DFT results

Formula & Space group & Case & Functional & Remark & Result & lab value \\
\hline
WMo3S2Te6 & Imm2 & +1% biaxial strain in the (010) plane & r2SCAN+rVV10 & - & mean atomic volume 24.5 Å³/atom & - \\
Pb2SnTiO6 & Fm-3m, no. 225 & +0.75% biaxial strain in the (001) plane & r²SCAN & - & hole effective mass m_h* harmonically averaged over directions 0.550 m0; strain energy 1.284 meV per atom; average in-plane stress (tensile positive) 2.390 GPa & - \\
Cd5Pb2S6Se & R3m, no. 160 & - & LDA & - & calculated E_g (direct) 1.095 eV & - \\
Li3MgRu4Zn4 & Cm, no. 8 & - & WC & - & density of states within about 0.4 eV of the Fermi energy 0.519 states/eV per atom & - \\
V2MoO6 & P-31m, no. 162 & +1.2% biaxial strain in the (0001) plane & HSE & - & calculated E_g 0.00 eV & - \\
TiCr5Ge2 & P-4m2 & at 12 GPa & PET-OMat-S (machine-learned potential) & - & mean atomic volume 11.9 Å³/atom & - \\
VSiO2 & R-3m & - & GGA-PBEsol & - & mean atomic volume 9.5 Å³/atom & - \\
TaRhPtZn & I-4m2, no. 119 & - & BLYP & - & density of states within about 0.2 eV of the Fermi energy 0.397 states/eV per atom; average band velocity magnitude at E_F 3.174 10⁵ m/s & - \\
CsCl-type PdIn & - & +2.4% biaxial strain in the (110) plane & PET-OMat-S (machine-learned potential) & - & mean atomic volume 18.5 Å³/atom & - \\
Ru6Cd5P & Immm, no. 71 & at 10 GPa & BEEF-vdW & - & magnetic moment per atom 0.21 Bohr magnetons per atom & - \\
Fr2ZrH6 & P-3m1, no. 164 & - & r²SCAN & - & formation energy from the elements -0.13 eV/atom & - \\
LiNbO3-type ZnTiO3 & R3c & +3.6% uniaxial strain along [0001] & MS1 & - & calculated E_g (direct) 3.425 eV & unstrained ZnTiO3 (R-3): band gap 3.06 eV \\
Sr2CaRuO6 & I4/m & -1.6% biaxial strain in the (001) plane & HSE12s & - & highest spin moment of any atom 1.232 μ_B; strain energy 5.273 meV per atom; average in-plane stress (tensile positive) -4.065 GPa & - \\
4H-SiC & P6_3mc, no. 186 & +3% shear strain between [1-100] and [11-20] & TASK & - & hole effective mass m_h* harmonically averaged over directions 0.660 m0 & unstrained SiC (4H, P63mc): hole mass 1 m_e (300 K) \\
SrCuSF & P4/nmm, no. 129 & -3.6% uniaxial strain along [001], other dimensions held & r²SCAN & - & median photon energy of the optical transitions 6.906 eV; strain energy 7.959 meV per atom; applied uniaxial stress (σ > 0 for tension) -3.948 GPa & - \\
Zr2Mn6B & Fm-3m, no. 225 & spins up-up-down & PBEsol+SOC & doubtful & magnetic moment per atom 0.46 Bohr magnetons per atom & - \\
EuLi4P3 & P4/mmm, no. 123 & - & SevenNet-0 (machine-learned potential) & - & formation energy from the elements -0.81 eV/atom & - \\
Ba3MoO6 & C2/m, no. 12 & +4.5% shear strain between [100] and [010] & SCAN0 & - & calculated E_g (direct) 4.740 eV & - \\
InHSe & P-1 & - & BEEF-vdW & - & mean atomic volume 27.7 Å³/atom & - \\
Zr3GaC & Pm-3m, no. 221 & - & GGA-PBEsol & - & incompressibility 146 GPa & - \\
LaO2 & Fm-3m & - & rSCAN & - & mean atomic volume 15.6 Å³/atom & - \\
Cu2SiTe3 & Cc & - & PET-MAD-S 1.6 (machine-learned potential) & - & mean atomic volume 26.1 Å³/atom & - \\
CuAg3V4O12 & Immm & +1.5% biaxial strain in the (001) plane & GGA-PBEsol & - & mean atomic volume 10.1 Å³/atom & - \\
RhPdAs & P4/nmm, no. 129 & - & SevenNet-l3i5 (machine-learned potential) & without LO-TO splitting & ω_max(Γ) 257 1/cm & - \\